Calculated properties

* Nb$_3$TaAsP$_3$ (#8), at 5 GPa: DFT (r2SCAN) volume per atom 16 Å³ per atom
* Mg$_7$Se$_5$Te$_2$ (#160): DFT (r2SCAN) volume per atom 28 Å³ per atom